1. trigonal Mo2WO9 (P-3m1, #164), pressure: 2.5 GPa: GGA-PBEsol ΔV/V_0 -1.046 %